First-principles data

crystal	system	method	remark	isotropic ¹⁷⁷Hf hyperfine coupling a [MHz]	axial ¹⁷⁷Hf hyperfine coupling b (A∥ = a + 2b) [MHz]
m-hafnium dioxide	Nb–Si defect pair (Nb_Hf–Si_Hf), charge -1, spin 1, about C1 symmetry, nucleus: Hf with 7 O at 2.04 to 2.27 Å, 3.3 Å from the atom with the most spin	PBEsol on HSE06 geometries	hardly checked against measurements for such a metal; the isotropic part lacks core polarization	4.32	-0.18